Calculated properties

Si dangling bond back-bonded to three O atoms near the Si(001)/SiO$_2$ interface, model 2, 2.6 Å into the amorphous SiO2 from interface 1, total charge 0, reaction: Si-H + H2O → Si-OH + H2 / HISS (remark: one path at one site in one model; the products have a lower arrangement; not checked against measurements) / E$_{FS}$ relative to isolated neutral passivated site + H$_2$O(g) -0.91 eV
gas-phase reaction TeH(OEt) → TeH2 + MeCHO / transition-state theory on r2SCAN-D4//PBE0-D3(BJ) (remark: not checked against measurements) / log10 of the HPL rate constant k∞ in s⁻¹ at 200 °C -12.1 / log10 of the HPL rate constant k∞ in s⁻¹ at 300 °C -7.6 / log10 of the HPL rate constant k∞ in s⁻¹ at 400 °C -4.5
SiH$_4$ on the AlN(0001) surface with 3/4 ML NH$_2$ and 1/4 ML NH$_3$ on the top Al atoms, undissociated, 1.00 molecules/nm² / RPA+rSE@PBEsol//r2SCAN+rVV10 (remark: not checked against measurements; the slab has an unscreened polarization field) / ΔE$_{ads}$ (negative means binding) -0.20 eV
gas-phase ion-pair formation e⁻ + MoO2(OiPr) → MoO2⁻ + OiPr⁺ (rearranged) + e⁻ / PBE0-D3(BJ)//ωB97X-D3(BJ) (remark: not checked against measurements) / thermodynamic threshold (T = 0 K) 8.03 eV
amorphous HfF4, ligand transfer F* + SiCl2(CH3)2 → Cl* + SiFCl(CH3)2, which hands Cl to a top Hf atom (originally bonded to 6 F), 1.39 nm² cell / r2SCAN+rVV10 (remark: one site of one small amorphous model) / new Cl–Hf bond length in the product 2.32 Å
hydroxylated monoclinic ZrO2(-111), with 4.5 bridging OH per nm², reaction [C4H8O]H* + Hf(NMe2)4 → [C4H8O]Hf(NMe2)3* + HNMe2 (Hf(NMe2)4 = tetrakis(dimethylamido)hafnium) at a full inhibitor layer of butanal (bound by butanal + H* → C4H9O*; 3.0 per nm²), 1.33 nm² cell, gas at 10 Pa / transition-state theory on r2SCAN+rVV10 (remark: not checked against measurements; from a constrained structure, not a true saddle; the top may be a constrained point on the way into the layer; with estimated vibrations) / log10 of net reaction events per site per second at 150 °C, disregarding competing reactions -7.6 / log10 of net reaction events per site per second at 250 °C, disregarding competing reactions -7.6 / log10 of net reaction events per site per second at 350 °C, disregarding competing reactions -7.6
gaseous GaCl(OH2), name: aquachlorogallium / ωB97M-V//ωB97X-D3(BJ) / cation energy change on optimisation from the neutral molecule's geometry -0.72 eV
Mo(111) slab with a single Ga-for-Mo substitution at 5.2 Å depth / r2SCAN+rVV10 on rescaled rev-vdW-DF2 geometries (remark: the same calculation in rev-vdW-DF2 missed its lab check on pure metals) / ΔE$_{sub}$ (Ga from GaH$_3$(g) − 3/2 H$_2$(g), Mo to Mo(s)) -1.26 eV
slab model of the orthorhombic Pca21 HfO$_2$ (101) surface (free-standing, 8 cation layers), polar c axis, -3% in-plane biaxial strain, unpassivated, face labels refer to the polarization before relaxation / r2SCAN+rVV10 (remark: not checked against measurements; the film left that phase as it relaxed, and what it became depends on the search) / separation of cation layers 1 and 2 (layer 1 at the face with positive polarization charge) 1.850 Å / separation of cation layers 2 and 3 (layer 1 at the face with positive polarization charge) 2.013 Å / separation of cation layers 3 and 4 (layer 1 at the face with positive polarization charge) 2.020 Å / separation of cation layers 4 and 5 (layer 1 at the face with positive polarization charge) 1.975 Å / separation of cation layers 5 and 6 (layer 1 at the face with positive polarization charge) 2.020 Å / separation of cation layers 6 and 7 (layer 1 at the face with positive polarization charge) 2.014 Å
gas-phase reaction Al(acac)(CH3)2 → Al(acac)(CH3) + CH3, acac: acetylacetonate / a collision-limit estimate on CCSD(T)//PBE0-D3(BJ) with Lindemann falloff (remark: not checked against measurements) / lg(k$_{upper}$ / s⁻¹) at 300 °C, 100 Pa of N$_2$ -10.9
gaseous CF2ICF2I⁺, doublet, rearranged, cation of: tetrafluoro-1,2-diiodoethane / ωB97X-D3(BJ) / Hirshfeld charge per I atom 0.40 e / Hirshfeld charge per C atom 0.12 e / Hirshfeld charge per F atom -0.02 e / Hirshfeld ρ$_s$ per I atom 0.50 / Hirshfeld ρ$_s$ per C atom 0.00 / Hirshfeld ρ$_s$ per F atom 0.00
the gas-phase abstraction WO2Cl2 + SiH3 → WO2Cl + SiH3Cl / PBE0-D3(BJ)//ωB97X-D3(BJ) (remark: the same calculation in ωB97M-V missed its lab check on transition metals' reaction enthalpies; strong spin-orbit coupling is left out) / ΔH$_r$(T = 298 K) -2.3 kJ/mol